| Crystal | Symmetry | Case | Method | Remark | Result |
|---|---|---|---|---|---|
| Cu2ZrP2 | P-3m1 | (0001) surface, 18.3 Å film | DFT-LDA | doubtful: it includes the strain energy of another functional's geometry | surface energy 0.87 J/m2 |
| Li2CdSiO4 | C2/m | ε_biaxial = -2.4%, strain plane (001) in the ordered-cell basis | HSE06@PBE | - | calculated largest spacing between adjacent energy levels near the Fermi level 3.855 eV; calculated E_LUMO − E_HOMO 3.855 eV |
| GaTe | - | neutral vacancy on the tellurium sublattice (V_Te) in a sheet, biaxially strained in plane by +2.4%, supercell of 36 atoms, tellurium-rich | DFT (PBE) | - | E_f 2.69 eV |
| ZrSiC2 | P3m1 | niobium incorporated on the zirconium sublattice (Nb_Zr) (site 1 of 3), 16.7% Nb doping | DFT (PBE) | doubtful: the moment doesn't fit the electron count, so bands are partly filled on this k-mesh | total spin magnetic moment of the cell 0.594 μB; largest local spin magnetic moment μ_spin 0.121 μB |
| Ca2Au2Pb | P4/mbm | Cd substituting for Pb, 1 in 6 | MACE-MPA-0 (machine-learned potential) | - | substitutional energy 0.08 eV |
| TiCoSi | Pnma | (001) surface, 6.9 Å film | DFT (PBE) | - | average nearest-neighbor distance 2.360 Å; slab thickness between the outermost nuclei 5.597 Å; minimum interatomic distance 2.248 Å |
| Cd4MgZn3Se3Te5 | Pm | - | DFT (PBEsol) | - | volume per atom 29.3 Å³/atom |
| SrTe | - | (001) film, ca. 13 Å thick, outermost strontium exchanged for calcium | HSE06@PBE | - | CBM depth below vacuum 2.63 eV |